Relaxed structures from a DFT study of Ti(N(CH3)2)2Cl2 adsorbed on Al-terminated Al3Ti(110) precovered with 8.6 Cl per nm²

They can include metastable forms and reference structures, such as a clean host or a free molecule. Learned potentials proposed many of the starting structures, and made any amorphous part.

A slab (Al66Cl12Ti18), relaxed in rev-vdW-DF2 with the first 48 atoms held:
96
Lattice="10.842 0 0 -2.7105 12.9145 0 0 0 25" pbc="T T F"
Al 1.355 2.152 6
Al 4.066 2.152 6
Al 6.776 2.152 6
Al 9.487 2.152 6
Al -1.355 6.457 6
Al 1.355 6.457 6
Al 4.066 6.457 6
Al 6.776 6.457 6
Al -1.355 10.762 6
Al 1.355 10.762 6
Al 4.066 10.762 6
Al 6.776 10.762 6
Al 0 0 7.355
Ti 2.711 0 7.355
Al 5.421 0 7.355
Ti 8.132 0 7.355
Ti 0 4.305 7.355
Al 2.71 4.305 7.355
Ti 5.421 4.305 7.355
Al 8.132 4.305 7.355
Al 0 8.61 7.355
Ti 2.711 8.61 7.355
Al 5.421 8.61 7.355
Ti 8.131 8.61 7.355
Al 1.355 2.152 8.71
Al 4.066 2.152 8.71
Al 6.776 2.152 8.71
Al 9.487 2.152 8.71
Al -1.355 6.457 8.71
Al 1.355 6.457 8.71
Al 4.066 6.457 8.71
Al 6.776 6.457 8.71
Al -1.355 10.762 8.71
Al 1.355 10.762 8.71
Al 4.066 10.762 8.71
Al 6.776 10.762 8.71
Ti 0 0 10.066
Al 2.711 0 10.066
Ti 5.421 0 10.066
Al 8.132 0 10.066
Al 0 4.305 10.066
Ti 2.71 4.305 10.066
Al 5.421 4.305 10.066
Ti 8.132 4.305 10.066
Ti 0 8.61 10.066
Al 2.711 8.61 10.066
Ti 5.421 8.61 10.066
Al 8.131 8.61 10.066
Al 4.056 2.161 11.393
Al 6.779 2.158 11.398
Al 4.052 6.424 11.373
Al -1.34 6.492 11.361
Al 1.364 6.46 11.376
Al 6.785 6.454 11.441
Al -1.372 10.745 11.406
Al 6.795 10.737 11.412
Al 1.363 2.17 11.497
Al 9.477 2.164 11.503
Al 1.328 10.742 11.481
Al 4.093 10.737 11.488
Ti 5.41 4.278 12.723
Ti 0.003 4.352 12.71
Ti 2.712 0.019 12.776
Al 5.418 0.012 12.8
Ti 8.127 0.003 12.776
Al 2.714 4.354 12.836
Al 0.012 8.471 12.809
Ti 2.716 8.586 12.766
Ti 8.146 8.598 12.793
Al 8.131 12.846 12.816
Al 8.11 4.317 12.872
Al 5.439 8.48 12.862
Al 9.432 6.391 14.047
Al -0.964 10.719 14.019
Al 6.469 10.738 14.048
Al 6.771 2.219 14.091
Al 4.035 2.251 14.081
Al 4.128 6.379 14.057
Al 1.337 6.404 14.201
Al 6.762 6.318 14.274
Al 1.57 1.154 14.839
Cl -0.004 3.06 14.821
Cl 2.733 9.901 14.782
Al 9.236 1.123 14.852
Al 4.24 11.956 14.908
Al 1.137 12.101 14.962
Cl 8.183 9.637 15.236
Cl 2.963 6.335 16.017
Cl -0.333 6.687 16.031
Cl 2.961 2.421 16.24
Cl 7.867 2.427 16.229
Cl -0.008 0.384 16.449
Cl 6.786 6.448 16.444
Cl 5.454 10.716 16.37
Cl 0.032 10.778 16.41
Cl 2.743 12.757 16.514

A slab (Al66Cl12Ti18), relaxed in rev-vdW-DF2 with the first 48 atoms held:
96
Lattice="10.842 0 0 -2.7105 12.9145 0 0 0 25" pbc="T T F"
Al 1.355 2.152 6
Al 4.066 2.152 6
Al 6.776 2.152 6
Al 9.487 2.152 6
Al -1.355 6.457 6
Al 1.355 6.457 6
Al 4.066 6.457 6
Al 6.776 6.457 6
Al -1.355 10.762 6
Al 1.355 10.762 6
Al 4.066 10.762 6
Al 6.776 10.762 6
Al 0 0 7.355
Ti 2.711 0 7.355
Al 5.421 0 7.355
Ti 8.132 0 7.355
Ti 0 4.305 7.355
Al 2.71 4.305 7.355
Ti 5.421 4.305 7.355
Al 8.132 4.305 7.355
Al 0 8.61 7.355
Ti 2.711 8.61 7.355
Al 5.421 8.61 7.355
Ti 8.131 8.61 7.355
Al 1.355 2.152 8.71
Al 4.066 2.152 8.71
Al 6.776 2.152 8.71
Al 9.487 2.152 8.71
Al -1.355 6.457 8.71
Al 1.355 6.457 8.71
Al 4.066 6.457 8.71
Al 6.776 6.457 8.71
Al -1.355 10.762 8.71
Al 1.355 10.762 8.71
Al 4.066 10.762 8.71
Al 6.776 10.762 8.71
Ti 0 0 10.066
Al 2.711 0 10.066
Ti 5.421 0 10.066
Al 8.132 0 10.066
Al 0 4.305 10.066
Ti 2.71 4.305 10.066
Al 5.421 4.305 10.066
Ti 8.132 4.305 10.066
Ti 0 8.61 10.066
Al 2.711 8.61 10.066
Ti 5.421 8.61 10.066
Al 8.131 8.61 10.066
Al 4.049 2.141 11.364
Al 6.782 2.142 11.366
Al -1.359 6.502 11.381
Al 1.361 6.455 11.357
Al -1.34 10.771 11.386
Al 6.78 10.772 11.387
Al 1.36 2.182 11.517
Al 9.48 2.185 11.511
Al 4.072 6.407 11.463
Al 6.786 6.455 11.528
Al 1.344 10.733 11.515
Al 4.084 10.74 11.5
Ti 8.139 0.023 12.741
Ti 2.753 8.516 12.746
Ti 2.707 0.004 12.754
Al 5.417 0.004 12.798
Ti 5.404 4.236 12.77
Al 8.122 4.323 12.836
Ti -0.019 4.398 12.751
Al 2.688 4.357 12.818
Al 5.442 8.58 12.841
Ti 8.127 8.677 12.768
Al -2.7 12.903 12.82
Al 0.002 8.586 12.892
Al 4.012 2.174 14.027
Al 6.82 2.174 14.037
Al 1.344 6.458 14.075
Al 9.413 6.453 14.073
Al -1.319 10.733 14.071
Al 6.742 10.787 14.059
Al 3.997 7.07 14.715
Al 9.277 1.17 14.833
Cl 0.001 3.082 14.844
Cl 2.741 9.962 14.838
Al 1.615 1.122 14.853
Al 1.098 11.855 14.862
Al 4.309 11.945 14.875
Cl 5.389 5.25 14.986
Al 7.24 7.876 15.062
Cl 3.039 2.426 16.202
Cl 7.826 2.377 16.231
Cl 2.338 6.393 16.25
Cl -0.309 10.578 16.254
Cl 8.674 6.573 16.368
Cl 5.755 11.089 16.408
Cl 0.065 0.457 16.477
Cl 5.48 7.921 16.528
Cl 2.646 12.638 16.461

A slab (Al66Cl12Ti18), relaxed in rev-vdW-DF2 with the first 48 atoms held:
96
Lattice="10.842 0 0 -2.7105 12.9145 0 0 0 25" pbc="T T F"
Al 1.355 2.152 6
Al 4.066 2.152 6
Al 6.776 2.152 6
Al 9.487 2.152 6
Al -1.355 6.457 6
Al 1.355 6.457 6
Al 4.066 6.457 6
Al 6.776 6.457 6
Al -1.355 10.762 6
Al 1.355 10.762 6
Al 4.066 10.762 6
Al 6.776 10.762 6
Al 0 0 7.355
Ti 2.711 0 7.355
Al 5.421 0 7.355
Ti 8.132 0 7.355
Ti 0 4.305 7.355
Al 2.71 4.305 7.355
Ti 5.421 4.305 7.355
Al 8.132 4.305 7.355
Al 0 8.61 7.355
Ti 2.711 8.61 7.355
Al 5.421 8.61 7.355
Ti 8.131 8.61 7.355
Al 1.355 2.152 8.71
Al 4.066 2.152 8.71
Al 6.776 2.152 8.71
Al 9.487 2.152 8.71
Al -1.355 6.457 8.71
Al 1.355 6.457 8.71
Al 4.066 6.457 8.71
Al 6.776 6.457 8.71
Al -1.355 10.762 8.71
Al 1.355 10.762 8.71
Al 4.066 10.762 8.71
Al 6.776 10.762 8.71
Ti 0 0 10.066
Al 2.711 0 10.066
Ti 5.421 0 10.066
Al 8.132 0 10.066
Al 0 4.305 10.066
Ti 2.71 4.305 10.066
Al 5.421 4.305 10.066
Ti 8.132 4.305 10.066
Ti 0 8.61 10.066
Al 2.711 8.61 10.066
Ti 5.421 8.61 10.066
Al 8.131 8.61 10.066
Al 1.371 6.454 11.348
Al 4.064 2.159 11.387
Al 6.784 2.162 11.384
Al 4.073 6.423 11.404
Al 6.756 6.449 11.372
Al 9.469 6.481 11.418
Al -1.39 10.757 11.365
Al 6.782 10.75 11.413
Al 1.371 2.171 11.51
Al 9.479 2.175 11.513
Al 1.316 10.742 11.484
Al 4.089 10.74 11.489
Ti 0.009 4.371 12.707
Ti 2.698 8.604 12.744
Ti 2.716 0.019 12.787
Ti 8.128 0.013 12.769
Ti 5.426 4.275 12.842
Al 8.134 4.338 12.848
Al 2.733 4.381 12.837
Ti 8.127 8.622 12.806
Al 2.699 12.912 12.798
Al 8.136 12.86 12.801
Al -0.01 8.457 12.852
Al 5.417 8.531 12.865
Al -1.004 10.75 13.913
Al 6.896 6.516 13.97
Al 4.002 2.192 14.072
Al 6.814 2.173 14.059
Al 1.301 6.392 14.056
Al 3.968 6.554 14.129
Al 6.498 10.768 14.059
Al 9.499 6.316 14.252
Al 9.26 1.14 14.838
Cl 0.029 3.048 14.816
Cl 2.62 9.983 14.8
Al 1.563 1.13 14.863
Al 4.249 11.963 14.895
Al 1.102 12.011 15.037
Cl 8.28 9.757 15.281
Cl 5.581 5.406 15.514
Cl 2.466 6.464 16.047
Cl 2.995 2.41 16.24
Cl 7.876 2.493 16.178
Cl 5.441 10.608 16.298
Cl 9.437 6.415 16.431
Cl -0.04 0.395 16.462
Cl 2.845 12.831 16.477
Cl 0.072 11.101 16.746

A slab (Al66Cl12Ti18), relaxed in rev-vdW-DF2 with the first 48 atoms held:
96
Lattice="10.842 0 0 -2.7105 12.9145 0 0 0 25" pbc="T T F"
Al 1.355 2.152 6
Al 4.066 2.152 6
Al 6.776 2.152 6
Al 9.487 2.152 6
Al -1.355 6.457 6
Al 1.355 6.457 6
Al 4.066 6.457 6
Al 6.776 6.457 6
Al -1.355 10.762 6
Al 1.355 10.762 6
Al 4.066 10.762 6
Al 6.776 10.762 6
Al 0 0 7.355
Ti 2.711 0 7.355
Al 5.421 0 7.355
Ti 8.132 0 7.355
Ti 0 4.305 7.355
Al 2.71 4.305 7.355
Ti 5.421 4.305 7.355
Al 8.132 4.305 7.355
Al 0 8.61 7.355
Ti 2.711 8.61 7.355
Al 5.421 8.61 7.355
Ti 8.131 8.61 7.355
Al 1.355 2.152 8.71
Al 4.066 2.152 8.71
Al 6.776 2.152 8.71
Al 9.487 2.152 8.71
Al -1.355 6.457 8.71
Al 1.355 6.457 8.71
Al 4.066 6.457 8.71
Al 6.776 6.457 8.71
Al -1.355 10.762 8.71
Al 1.355 10.762 8.71
Al 4.066 10.762 8.71
Al 6.776 10.762 8.71
Ti 0 0 10.066
Al 2.711 0 10.066
Ti 5.421 0 10.066
Al 8.132 0 10.066
Al 0 4.305 10.066
Ti 2.71 4.305 10.066
Al 5.421 4.305 10.066
Ti 8.132 4.305 10.066
Ti 0 8.61 10.066
Al 2.711 8.61 10.066
Ti 5.421 8.61 10.066
Al 8.131 8.61 10.066
Al 4.056 2.16 11.393
Al 6.779 2.159 11.397
Al 4.051 6.425 11.373
Al -1.34 6.492 11.361
Al 1.363 6.46 11.377
Al 6.784 6.454 11.441
Al -1.371 10.744 11.406
Al 6.796 10.738 11.412
Al 1.363 2.169 11.496
Al 9.478 2.165 11.503
Al 1.329 10.742 11.48
Al 4.094 10.737 11.488
Ti 5.409 4.279 12.723
Ti 0.003 4.353 12.71
Ti 2.713 0.016 12.775
Al 5.419 0.012 12.799
Ti 8.128 0.007 12.776
Al 2.713 4.354 12.836
Al 0.01 8.473 12.807
Ti 2.714 8.588 12.766
Ti 8.145 8.597 12.793
Al 8.132 12.846 12.817
Al 8.109 4.317 12.873
Al 5.437 8.479 12.862
Al 9.431 6.391 14.046
Al -0.972 10.721 14.021
Al 6.464 10.736 14.047
Al 4.033 2.248 14.081
Al 6.77 2.222 14.091
Al 4.124 6.381 14.057
Al 1.334 6.404 14.201
Al 6.76 6.318 14.275
Al 1.575 1.141 14.844
Cl -0.004 3.057 14.821
Cl 2.722 9.905 14.783
Al 9.242 1.129 14.851
Al 4.248 11.974 14.912
Al 1.148 12.073 14.954
Cl 8.179 9.637 15.236
Cl 2.959 6.329 16.017
Cl -0.336 6.69 16.031
Cl 2.96 2.416 16.241
Cl 7.866 2.43 16.227
Cl 6.779 6.457 16.445
Cl 5.449 10.71 16.364
Cl 0.026 10.779 16.415
Cl -0.007 0.38 16.451
Cl 2.742 12.759 16.512

A slab (Al66C4Cl14H12N2Ti19), relaxed in rev-vdW-DF2 with the first 48 atoms held:
117
Lattice="10.842 0 0 -2.7105 12.9145 0 0 0 30" pbc="T T F"
Al 1.355 2.152 6
Al 4.066 2.152 6
Al 6.776 2.152 6
Al 9.487 2.152 6
Al -1.355 6.457 6
Al 1.355 6.457 6
Al 4.066 6.457 6
Al 6.776 6.457 6
Al -1.355 10.762 6
Al 1.355 10.762 6
Al 4.066 10.762 6
Al 6.776 10.762 6
Al 0 0 7.355
Ti 2.711 0 7.355
Al 5.421 0 7.355
Ti 8.132 0 7.355
Ti 0 4.305 7.355
Al 2.71 4.305 7.355
Ti 5.421 4.305 7.355
Al 8.132 4.305 7.355
Al 0 8.61 7.355
Ti 2.711 8.61 7.355
Al 5.421 8.61 7.355
Ti 8.131 8.61 7.355
Al 1.355 2.152 8.71
Al 4.066 2.152 8.71
Al 6.776 2.152 8.71
Al 9.487 2.152 8.71
Al -1.355 6.457 8.71
Al 1.355 6.457 8.71
Al 4.066 6.457 8.71
Al 6.776 6.457 8.71
Al -1.355 10.762 8.71
Al 1.355 10.762 8.71
Al 4.066 10.762 8.71
Al 6.776 10.762 8.71
Ti 0 0 10.066
Al 2.711 0 10.066
Ti 5.421 0 10.066
Al 8.132 0 10.066
Al 0 4.305 10.066
Ti 2.71 4.305 10.066
Al 5.421 4.305 10.066
Ti 8.132 4.305 10.066
Ti 0 8.61 10.066
Al 2.711 8.61 10.066
Ti 5.421 8.61 10.066
Al 8.131 8.61 10.066
Al 4.058 2.156 11.399
Al 6.779 2.159 11.4
Al 4.052 6.423 11.373
Al -1.344 6.489 11.361
Al 1.365 6.457 11.375
Al 6.782 6.457 11.441
Al 6.79 10.742 11.415
Al -1.382 10.751 11.368
Al 1.363 2.166 11.497
Al 9.475 2.168 11.505
Al 1.327 10.743 11.477
Al 4.094 10.735 11.499
Ti 5.409 4.281 12.729
Ti 0.003 4.353 12.714
Ti 2.72 0.01 12.787
Al 5.418 0 12.818
Ti 8.132 0.011 12.776
Al 2.715 4.352 12.837
Al 0.011 8.452 12.8
Ti 2.71 8.586 12.773
Ti 8.148 8.6 12.787
Al 8.134 12.857 12.814
Al 8.105 4.327 12.878
Al 5.436 8.478 12.868
Al -0.985 10.733 13.918
Al 4.028 2.236 14.092
Al 6.769 2.227 14.093
Al 4.12 6.386 14.063
Al 9.434 6.392 14.056
Al 6.48 10.716 14.053
Al 1.333 6.397 14.202
Al 6.76 6.346 14.282
Cl 0.018 3.057 14.821
Cl 2.617 9.909 14.799
Al 1.576 1.121 14.871
Al 9.242 1.135 14.859
Al 4.28 12.008 14.92
Al 1.124 12.008 15.025
Cl 8.291 9.673 15.234
Cl 2.951 6.292 16.026
Cl -0.343 6.72 16.044
Cl 7.874 2.481 16.195
Cl 5.453 10.537 16.229
Cl 2.981 2.385 16.259
Cl -0.025 0.387 16.454
Cl 6.741 6.547 16.458
Cl 2.836 12.762 16.512
Cl 0.05 11.017 16.685
H 2.846 9.053 17.699
H 8.054 9.083 18.049
H 4.369 8.34 18.298
H 7.915 10.846 18.341
C 3.439 8.836 18.608
C 7.927 9.86 18.825
H 1.914 11.051 18.865
Cl 5.623 12.849 19.102
H 2.848 8.131 19.225
N 3.725 10.055 19.336
H 6.664 7.527 19.437
H -2.036 9.811 19.495
N 6.699 9.639 19.566
C 2.529 10.784 19.742
Ti 5.307 10.806 20.012
C 6.624 8.328 20.198
H 2.795 11.718 20.265
H 1.913 10.179 20.433
H 5.685 8.217 20.763
H 7.46 8.183 20.907
Cl 5.091 10.885 22.246

A slab (Al66C4Cl14H12N2Ti19), relaxed in rev-vdW-DF2 with the first 48 atoms held:
117
Lattice="10.842 0 0 -2.7105 12.9145 0 0 0 30" pbc="T T F"
Al 1.355 2.152 6
Al 4.066 2.152 6
Al 6.776 2.152 6
Al 9.487 2.152 6
Al -1.355 6.457 6
Al 1.355 6.457 6
Al 4.066 6.457 6
Al 6.776 6.457 6
Al -1.355 10.762 6
Al 1.355 10.762 6
Al 4.066 10.762 6
Al 6.776 10.762 6
Al 0 0 7.355
Ti 2.711 0 7.355
Al 5.421 0 7.355
Ti 8.132 0 7.355
Ti 0 4.305 7.355
Al 2.71 4.305 7.355
Ti 5.421 4.305 7.355
Al 8.132 4.305 7.355
Al 0 8.61 7.355
Ti 2.711 8.61 7.355
Al 5.421 8.61 7.355
Ti 8.131 8.61 7.355
Al 1.355 2.152 8.71
Al 4.066 2.152 8.71
Al 6.776 2.152 8.71
Al 9.487 2.152 8.71
Al -1.355 6.457 8.71
Al 1.355 6.457 8.71
Al 4.066 6.457 8.71
Al 6.776 6.457 8.71
Al -1.355 10.762 8.71
Al 1.355 10.762 8.71
Al 4.066 10.762 8.71
Al 6.776 10.762 8.71
Ti 0 0 10.066
Al 2.711 0 10.066
Ti 5.421 0 10.066
Al 8.132 0 10.066
Al 0 4.305 10.066
Ti 2.71 4.305 10.066
Al 5.421 4.305 10.066
Ti 8.132 4.305 10.066
Ti 0 8.61 10.066
Al 2.711 8.61 10.066
Ti 5.421 8.61 10.066
Al 8.131 8.61 10.066
Al 4.057 2.16 11.394
Al 6.778 2.155 11.403
Al 4.052 6.424 11.373
Al 6.786 6.449 11.44
Al -1.341 6.491 11.365
Al 1.363 6.459 11.373
Al -1.367 10.748 11.411
Al 6.805 10.743 11.379
Al 1.365 2.172 11.497
Al 9.477 2.164 11.506
Al 1.328 10.74 11.489
Al 4.096 10.736 11.483
Ti 5.413 4.277 12.724
Ti 0.002 4.355 12.715
Ti 2.708 0.022 12.769
Ti 8.122 0 12.79
Al 2.714 4.354 12.832
Al 0.007 8.466 12.817
Ti 2.716 8.586 12.773
Ti 8.139 8.599 12.79
Al 2.712 12.906 12.814
Al 8.129 12.86 12.813
Al 8.111 4.32 12.878
Al 5.432 8.455 12.854
Al -0.989 10.703 14.034
Al 6.455 10.747 13.95
Al 6.78 2.209 14.1
Al 4.04 2.251 14.079
Al 4.124 6.363 14.062
Al 9.433 6.399 14.063
Al 1.333 6.401 14.196
Al 6.761 6.318 14.281
Al 1.575 1.151 14.845
Cl -0.022 3.057 14.824
Cl 2.81 9.879 14.796
Al 9.247 1.108 14.879
Al 1.117 12.113 14.942
Al 4.275 11.942 14.989
Cl 8.047 9.683 15.235
Cl 2.951 6.33 16.023
Cl -0.353 6.694 16.062
Cl 7.854 2.398 16.249
Cl 2.953 2.466 16.205
Cl 0.002 10.603 16.244
Cl 0.019 0.378 16.459
Cl 6.761 6.452 16.456
Cl 2.637 12.782 16.5
Cl 5.369 10.926 16.634
H 2.217 8.863 17.781
H 7.666 9.219 18.003
H -1.65 8.374 18.375
H 2.379 10.547 18.361
C 2.225 9.508 18.68
C 8.381 8.974 18.809
H 7.248 11.444 19.01
H 0.651 7.31 19.111
Cl 0.271 12.735 19.187
H 3.088 9.204 19.302
N 0.985 9.378 19.423
N -1.943 10.181 19.42
H 7.836 8.352 19.546
C 0.749 8.037 19.939
C 7.858 11.098 19.866
Ti -0.229 10.685 19.994
H 8.294 11.988 20.347
H -0.176 8.001 20.535
H 1.58 7.715 20.592
H 7.19 10.613 20.602
Cl -0.296 10.661 22.238

A slab (Al66C4Cl14H12N2Ti19), relaxed in rev-vdW-DF2 with the first 48 atoms held:
117
Lattice="10.842 0 0 -2.7105 12.9145 0 0 0 30" pbc="T T F"
Al 1.355 2.152 6
Al 4.066 2.152 6
Al 6.776 2.152 6
Al 9.487 2.152 6
Al -1.355 6.457 6
Al 1.355 6.457 6
Al 4.066 6.457 6
Al 6.776 6.457 6
Al -1.355 10.762 6
Al 1.355 10.762 6
Al 4.066 10.762 6
Al 6.776 10.762 6
Al 0 0 7.355
Ti 2.711 0 7.355
Al 5.421 0 7.355
Ti 8.132 0 7.355
Ti 0 4.305 7.355
Al 2.71 4.305 7.355
Ti 5.421 4.305 7.355
Al 8.132 4.305 7.355
Al 0 8.61 7.355
Ti 2.711 8.61 7.355
Al 5.421 8.61 7.355
Ti 8.131 8.61 7.355
Al 1.355 2.152 8.71
Al 4.066 2.152 8.71
Al 6.776 2.152 8.71
Al 9.487 2.152 8.71
Al -1.355 6.457 8.71
Al 1.355 6.457 8.71
Al 4.066 6.457 8.71
Al 6.776 6.457 8.71
Al -1.355 10.762 8.71
Al 1.355 10.762 8.71
Al 4.066 10.762 8.71
Al 6.776 10.762 8.71
Ti 0 0 10.066
Al 2.711 0 10.066
Ti 5.421 0 10.066
Al 8.132 0 10.066
Al 0 4.305 10.066
Ti 2.71 4.305 10.066
Al 5.421 4.305 10.066
Ti 8.132 4.305 10.066
Ti 0 8.61 10.066
Al 2.711 8.61 10.066
Ti 5.421 8.61 10.066
Al 8.131 8.61 10.066
Al 4.057 2.16 11.394
Al 6.778 2.155 11.403
Al 4.052 6.424 11.373
Al 6.786 6.449 11.44
Al -1.341 6.491 11.365
Al 1.364 6.459 11.373
Al -1.367 10.748 11.411
Al 6.805 10.743 11.379
Al 1.365 2.172 11.497
Al 9.477 2.164 11.506
Al 1.328 10.74 11.489
Al 4.095 10.737 11.483
Ti 5.414 4.277 12.724
Ti 0.002 4.356 12.714
Ti 2.708 0.022 12.77
Ti 8.122 0.001 12.79
Al 2.714 4.355 12.832
Al 0.007 8.466 12.817
Ti 2.716 8.586 12.773
Ti 8.14 8.599 12.791
Al 2.712 12.906 12.814
Al 8.129 12.86 12.813
Al 8.111 4.321 12.878
Al 5.432 8.455 12.854
Al -0.987 10.702 14.033
Al 6.454 10.747 13.951
Al 6.78 2.21 14.1
Al 4.04 2.252 14.079
Al 4.125 6.363 14.062
Al 9.434 6.4 14.063
Al 1.333 6.401 14.196
Al 6.762 6.319 14.282
Al 1.575 1.15 14.846
Cl -0.022 3.056 14.823
Cl 2.811 9.879 14.794
Al 9.248 1.108 14.878
Al 1.119 12.112 14.942
Al 4.275 11.945 14.988
Cl 8.049 9.686 15.235
Cl 2.952 6.333 16.023
Cl -0.352 6.693 16.062
Cl 7.855 2.398 16.248
Cl 2.953 2.467 16.203
Cl 0.006 10.601 16.244
Cl 0.019 0.378 16.459
Cl 6.762 6.454 16.456
Cl 2.638 12.785 16.5
Cl 5.368 10.924 16.63
H 2.238 8.902 17.795
H 7.689 9.2 18.002
H -1.616 8.379 18.382
H 2.387 10.59 18.367
C 2.24 9.552 18.691
C 8.406 8.97 18.811
H 7.239 11.426 18.995
H 0.682 7.345 19.137
Cl 0.249 12.764 19.166
H 3.105 9.258 19.317
N 1.001 9.419 19.433
N -1.936 10.188 19.416
H 7.868 8.345 19.55
C 7.851 11.093 19.854
C 0.774 8.079 19.96
Ti -0.23 10.716 19.99
H 8.275 11.991 20.331
H 1.608 7.769 20.615
H -0.151 8.04 20.556
H 7.188 10.603 20.591
Cl -0.304 10.713 22.234

A slab (Al66C4Cl14H12N2Ti19), relaxed in rev-vdW-DF2 with the first 48 atoms held:
117
Lattice="10.842 0 0 -2.7105 12.9145 0 0 0 30" pbc="T T F"
Al 1.355 2.152 6
Al 4.066 2.152 6
Al 6.776 2.152 6
Al 9.487 2.152 6
Al -1.355 6.457 6
Al 1.355 6.457 6
Al 4.066 6.457 6
Al 6.776 6.457 6
Al -1.355 10.762 6
Al 1.355 10.762 6
Al 4.066 10.762 6
Al 6.776 10.762 6
Al 0 0 7.355
Ti 2.711 0 7.355
Al 5.421 0 7.355
Ti 8.132 0 7.355
Ti 0 4.305 7.355
Al 2.71 4.305 7.355
Ti 5.421 4.305 7.355
Al 8.132 4.305 7.355
Al 0 8.61 7.355
Ti 2.711 8.61 7.355
Al 5.421 8.61 7.355
Ti 8.131 8.61 7.355
Al 1.355 2.152 8.71
Al 4.066 2.152 8.71
Al 6.776 2.152 8.71
Al 9.487 2.152 8.71
Al -1.355 6.457 8.71
Al 1.355 6.457 8.71
Al 4.066 6.457 8.71
Al 6.776 6.457 8.71
Al -1.355 10.762 8.71
Al 1.355 10.762 8.71
Al 4.066 10.762 8.71
Al 6.776 10.762 8.71
Ti 0 0 10.066
Al 2.711 0 10.066
Ti 5.421 0 10.066
Al 8.132 0 10.066
Al 0 4.305 10.066
Ti 2.71 4.305 10.066
Al 5.421 4.305 10.066
Ti 8.132 4.305 10.066
Ti 0 8.61 10.066
Al 2.711 8.61 10.066
Ti 5.421 8.61 10.066
Al 8.131 8.61 10.066
Al 6.739 2.153 11.341
Al 4.077 2.16 11.408
Al 4.058 6.42 11.37
Al -1.345 6.49 11.365
Al 1.362 6.454 11.364
Al 6.775 6.461 11.434
Al -1.388 10.76 11.358
Al 6.791 10.75 11.421
Al 1.371 2.172 11.501
Al 9.456 2.172 11.502
Al 1.327 10.747 11.487
Al 4.083 10.743 11.5
Ti -0.002 4.355 12.746
Ti 2.711 8.575 12.75
Ti 2.718 0.008 12.82
Al 5.412 0.038 12.805
Ti 5.417 4.308 12.785
Al 2.702 4.412 12.837
Al 0.022 8.451 12.805
Ti 8.152 8.61 12.787
Ti 5.42 12.909 12.814
Al 8.136 12.881 12.794
Al 8.128 4.43 12.864
Al 5.436 8.528 12.877
Al 7.039 2.189 13.863
Al -0.981 10.707 13.885
Al 3.749 2.216 14.031
Al 9.468 6.44 14.081
Al 4.103 6.481 14.072
Al 6.522 10.722 14.074
Al 1.354 6.431 14.198
Al 6.781 6.474 14.258
Cl -0.108 2.99 14.849
Cl 2.631 9.936 14.828
Al 1.535 0.963 14.942
Al 9.285 1.025 14.91
Al 4.223 11.859 14.899
Al 1.109 11.983 15.065
Cl 5.516 3.161 15.316
Cl 8.322 9.719 15.289
Cl 2.982 6.212 16.062
Cl -0.341 6.847 16.081
Cl 5.455 10.546 16.326
Cl -0.026 0.14 16.467
Cl 2.666 2.222 16.452
Cl 6.815 6.426 16.45
Cl 2.871 12.79 16.491
Cl 0.123 11.078 16.82
Cl 8.217 2.107 16.944
H 0.165 4.643 17.586
H 0.335 2.92 17.986
C 0.214 3.927 18.423
H 9.391 6.035 18.93
H 1.116 4.138 19.025
H 6.971 11.882 18.992
H 1.046 0.129 19.25
Ti 8.908 2.411 19.175
N 9.847 4.002 19.238
H 5.478 12.768 19.39
N 9.985 0.958 19.647
C 6.529 12.617 19.688
C 9.536 5.321 19.759
H 1.062 1.775 19.949
C 0.548 0.806 19.969
Cl 7.086 2.52 20.45
H 8.62 5.284 20.361
H -0.477 5.689 20.39
H 6.532 12.19 20.707
H 0.665 0.372 20.978
